Computed values

crystal & case & theory & zero-point vibrational energy (ZPVE) [kJ/mol] & ligancy of Au \\
\hline
[Au(C$_3$H$_3$N$_2$)$_2$]− in water & linear, singlet, ligand bound by 2 ring N; ligand, in any protonation state: imidazole & B3LYP-D4/C-PCM with no outer waters & 317.0 & 2 \\